| Formula | Space group | Case | Method | Remark | Result |
|---|---|---|---|---|---|
| ordered Hg0.5Zn0.5Se | P3m1 | constrained to the HgZnS2 lattice | DFT (LDA) | - | minimum optical phonon frequency ω_min at the Γ point (imaginary modes negative) -27.35 cm⁻¹ |
| InGaSe2 | I222 | - | SCAN | doubtful: it includes the strain energy of another functional's geometry | formation enthalpy -0.46 eV per atom |